Simulation summary

With LAK ΔSCF on r²SCAN geometries, we obtain for an In atom (neighbours O at 2.02, 2.05, 2.06, 2.08 and 2.63 Å; nearest metal Ga at 3.14 Å) in amorphous-phase InGaZnO4 (no defects, quench #7) (remark: not checked against measurements; a learned potential made the glass) a core-level In 3d binding-energy shift (relative to its element's mean in the defect-free film) of -0.28 eV. Calculations on an In atom (neighbours O at 2.15, 2.16, 2.17, 2.30 and 2.31 Å; H at 1.85 Å; nearest metal Ga at 3.12 Å; 1.85 Å from the defect) at an O vacancy holding two H (charge 0; as two H on metals; the missing O was bonded to 4 In; nearest metals In at 2.1 Å, In at 2.2 Å, In at 2.6 Å, In at 2.6 Å and In at 3.3 Å) in amorphous multicomponent oxide with In, Ga and Zn cations in a mole ratio of 4:2:3 with r²SCAN ΔSCF (remark: not checked against measurements; a learned potential made the glass) yield a core-level In 3d binding-energy shift (relative to its element's mean in the defect-free film) of 0.06 eV.